DFT results

At the TM level, a neutral O interstitial defect in CrLa₃BeS₇ (space group P6₃) (24-atom cell) (remark: not the ground state) shows a total spin magnetic moment of the cell of 6 Bohr magnetons and a highest spin moment of any atom of 2.839 Bohr magnetons.

At the DFT-LDA level, Pb substituting for Na in Na2Ti6O13 (space group C2/m) (1 in 4) (remark: doubtful) shows a total spin magnetic moment of the cell of 0.307 Bohr magnetons and a highest spin moment of any atom of 0.060 Bohr magnetons.

At the r2SCAN+D3(BJ) level, an O atom occupying a F lattice site (5-fold site) in CuFr₂F₅ (space group P4/mmm) (20% O) (remark: doubtful: the k-mesh, or the interpolation on it, may be too coarse) shows a total spin magnetic moment of the cell of 2.386 Bohr magnetons and a highest spin moment of any atom of 0.957 Bohr magnetons.

According to DFT (r2SCAN), a neutral vacant P site (site 3 of 7) in Al₂Ga₅P₇ (space group R3m) (42-atom cell) (remark: doubtful) has a total spin magnetic moment of the cell of 1 Bohr magnetons and a highest spin moment of any atom of 0.106 Bohr magnetons.

According to DFT (PBEsol), N substituting for O (3-fold site) in Gd7O12 (space group R-3) (1 in 24) (remark: doubtful) has a total spin magnetic moment of the cell of 91 Bohr magnetons and a highest spin moment of any atom of 6.798 Bohr magnetons.

According to hybrid DFT (HSE06), a B atom occupying a C lattice site in CuRbC₂ (space group P4₂/mmc) (1 in 16) has a total spin magnetic moment of the cell of 1 Bohr magnetons and a highest spin moment of any atom of 0.193 Bohr magnetons.

According to hybrid DFT (HSE06), Zn substituting for Cu in NaCuMnSe2 (space group Cm) (1 in 6) (remark: doubtful) has a total spin magnetic moment of the cell of 0.000 Bohr magnetons and a highest spin moment of any atom of 4.372 Bohr magnetons.

At the rVV10 level, a neutral Re-on-Se antisite in Re2SeTe3 (space group P-1) (36-atom cell) (remark: doubtful: the moment doesn't fit the electron count, so bands are partly filled on this k-mesh) shows a total spin magnetic moment of the cell of 1.166 Bohr magnetons and a highest spin moment of any atom of 0.812 Bohr magnetons.

According to LMBJ, a C atom occupying an O lattice site in double perovskite La₂MgGeO₆ (8.33% C) has a total spin magnetic moment of the cell of 2 Bohr magnetons and a highest spin moment of any atom of 0.802 Bohr magnetons.

At the DD-RSH-CAM level, an Ag atom occupying a Zn lattice site in zinc-blende ZnS (1 in 27) (remark: doubtful) shows a total spin magnetic moment of the cell of 1 Bohr magnetons.

According to DFT-LDA, Sn substituting for Sb in Al6As5Sb (space group R3) (1 in 4) (remark: doubtful) has a total spin magnetic moment of the cell of 0.009 Bohr magnetons and a highest spin moment of any atom of 0.002 Bohr magnetons.

At the vdW-DF2 level, Cu substituting for Ni (site 1 of 3) in Mg3Ni5O8 (space group R-3m) (1 in 10) (remark: not the ground state; doubtful: the moment doesn't fit the electron count, so bands are partly filled on this k-mesh) shows a total spin magnetic moment of the cell of 16.76 Bohr magnetons and a highest spin moment of any atom of 1.556 Bohr magnetons.

According to N12, a neutral P vacancy (site 3 of 4) in In8P4As3Sb (space group P3m1) (48-atom cell) (remark: doubtful) has a total spin magnetic moment of the cell of 0.001 Bohr magnetons and a highest spin moment of any atom of 0.000 Bohr magnetons.

At the DFT (PBEsol) level, a Sc atom occupying an Ag lattice site in AlAgTe₂ (space group I4̄2d) (1 in 10) (remark: doubtful: the moment doesn't fit the electron count, so bands are partly filled on this k-mesh) shows a total spin magnetic moment of the cell of 1.75 Bohr magnetons and a highest spin moment of any atom of 0.715 Bohr magnetons.

According to vdW-DF-cx, Ba substituting for Y (site 1 of 2) in cubic Y2O3 (space group Ia-3) (1 in 16) has a total spin magnetic moment of the cell of 0.998 Bohr magnetons and a highest spin moment of any atom of 0.074 Bohr magnetons.

At the DFT (r2SCAN) level, a neutral Cu interstitial in CuGaCr4S8 (space group F-43m) (28-atom cell) (remark: not the ground state; doubtful: the moment doesn't fit the electron count, so bands are partly filled on this k-mesh) shows a total spin magnetic moment of the cell of 23.9 Bohr magnetons and a highest spin moment of any atom of 2.893 Bohr magnetons.

According to r2SCAN+rVV10, a Sb atom occupying a S lattice site (next to 3 Cd and 1 Mg) in HgCd₃Mg₂S₆ (space group Cm) (1 in 18) has a total spin magnetic moment of the cell of 1 Bohr magnetons and a highest spin moment of any atom of 0.305 Bohr magnetons.

At the rSCAN level, a Sn atom occupying an Al lattice site (site 2 of 2) in AlIn₃N₄ (space group P3m1) (25% Sn) (remark: doubtful) shows a total spin magnetic moment of the cell of 0.086 Bohr magnetons and a highest spin moment of any atom of 0.024 Bohr magnetons.

According to DFT (r2SCAN), an As atom occupying an O lattice site (site 2 of 3) in MgO (space group Ibam) (1 in 24) has a total spin magnetic moment of the cell of 1 Bohr magnetons and a highest spin moment of any atom of 0.378 Bohr magnetons.

According to AM05, a neutral vacant Al site (next to 1 P and 3 Sb) in Al₃InP₃Sb (space group R3m) (32-atom cell) (remark: doubtful) has a total spin magnetic moment of the cell of 1.074 Bohr magnetons.

At the PBEsol+D3 level, a neutral I vacancy in CaI2 (space group R-3m) (36-atom cell) (remark: doubtful: the run may have ended in a false, metastable or unconverged electronic or spin state) shows a total spin magnetic moment of the cell of 0.000 Bohr magnetons and a highest spin moment of any atom of 0.000 Bohr magnetons.

At the SOGGA level, As substituting for S (site 1 of 2) in Zn3S2Te (space group Cc) (1 in 12) (remark: doubtful: the moment doesn't fit the electron count, so bands are partly filled on this k-mesh) shows a total spin magnetic moment of the cell of 0.797 Bohr magnetons and a highest spin moment of any atom of 0.124 Bohr magnetons.

According to DFT (PBEsol), an As atom occupying a Te lattice site in Cd₈S₅SeTe₂ (space group Pmm2) (1 in 4) (remark: doubtful) has a total spin magnetic moment of the cell of 0.333 Bohr magnetons and a highest spin moment of any atom of 0.111 Bohr magnetons.

At the N12 level, a Cs atom occupying a Ba lattice site in TaLaBa₂O₆ (space group R3̄) (12.5% Cs) shows a total spin magnetic moment of the cell of 0.999 Bohr magnetons and a highest spin moment of any atom of 0.055 Bohr magnetons.